A Hf atom (bonded to 6 O at 1.99 to 2.71 Å; 2.2 Å from the defect's centre; 0.7 Å into the amorphous HfO2 from the interface) at an O vacancy (charge +2; 0.3 Å into the amorphous Al2O3 from the interface) in a stack of non-crystalline HfO2 layer over a non-crystalline Al2O3 underlayer was studied in PBEsol ΔSCF on HSE06 geometries (remark: atoms' shifts narrowly missed their lab check; one small model of the interface; includes a wider rearrangement of the stack; atoms move off their sites; the defect has rebonded away from its first site; the frozen core made Hf's shifts 21% too large in test molecules), where its final-state term of ΔEB(Hf 4f) relative to the same atom in the defect-free model equals -0.02 eV.